{"compound": "RbAg2AuS2 (rubidium silver gold sulfide)", "space_group": "C2/m", "system": "ε_biax = -0.8% in the (010) plane", "method": "PET-OMat-S (machine-learned potential)", "average volume per atom [Å3/atom]": 30.5}